Computed values

Formula; Space group; Case; Method; Remark; net magnetic moment of the simulation cell (spin only) [Bohr magnetons]; Highest spin magnetic moment among all atomic sites [Bohr magnetons]
beta1-K2ThF6; -; Ba atom occupying a K lattice site (Ba_K), on 1 of 12 sublattice sites; r2SCAN+D3(BJ)-ATM; -; 1; 0.103
Cd3 Mg2 S4 Se1; R3m, #160; Mn atom occupying a Cd lattice site (Mn_Cd) (site 3 of 3), with 16.7% manganese; r2SCAN; -; 5; 4.438
cristobalite-type PNO; I2_12_12_1, #24; Si atom occupying a P lattice site (Si_P), on 1 of 12 sublattice sites; r2SCAN+D3(BJ); -; 1; 0.258
Cl6 Hg1 Rb1 Tl1; P312, #149; neutral Li at an interstitial site (Li_i), 27-site supercell; r2SCAN+D3(BJ)-ATM; doubtful: the moment doesn't fit the electron count, so bands are partly filled on this k-mesh; 0.750; 0.082
KCuS; Pnma; Pb substituting for Cu, 1 in 8; r2SCAN+rVV10; -; 1; 0.180
cubic spinel Ge3N4; -; W atom occupying a Ge lattice site (W_Ge) (6-fold site), on 1 of 24 sublattice sites; LMBJ; -; 2; 1.508
H5 K1 Rb4; R-3m, #166; Ba atom occupying a Rb lattice site (Ba_Rb) (site 2 of 2), on 1 of 12 sublattice sites; HSE06; doubtful; 0.500; 0.025
Cd3 Mg3 Se4 Te2; P3m1, #156; Sb atom occupying a Te lattice site (Sb_Te) (next to 4 Cd), on 1 of 8 sublattice sites; r2SCAN; doubtful: the moment doesn't fit the electron count, so bands are partly filled on this k-mesh; 0.778; 0.236
Rb3AuI2; I4/mmm; neutral Rb vacancy (next to 1 Au and 5 I), 30-atom cell; PBEsol+D3(BJ); -; 0.997; 0.333
Cs1 H6 K1 Si1; F-43m, #216; In atom occupying a Si lattice site (In_Si), on 1 of 8 sublattice sites; OFR2; -; 1; 0.066
tetragonal zircon BiVO4; -; Re atom occupying a vanadium lattice site (Re_V), on 1 of 6 sublattice sites; mBEEF; -; 1.999; 1.288
Al4 As8 Ga1 In3; Cm, #8; neutral vacant In site (Va_In) (site 3 of 3), 32-site supercell; LDA; doubtful: the moment doesn't fit the electron count, so bands are partly filled on this k-mesh; 0.768; 0.435
As1 Au1 K2 S4; P2_1/m, #11; neutral antisite S on the Au sublattice (S_Au), 32-site supercell; r2SCAN+D3(BJ)-ATM; -; 1; 0.283
Mn3FeS6; R-3; Ti substituting for Mn (site 1 of 2), 1 in 9; HSE06; -; 42; 4.246
orthorhombic GeSe; -; Fe atom occupying a Ge lattice site (Fe_Ge), on 1 of 16 sublattice sites; rVV10; -; 4; 3.185
In2Si2O7; C2/m; Co substituting for Si, 1 in 8; r2SCAN; -; 5; 3.126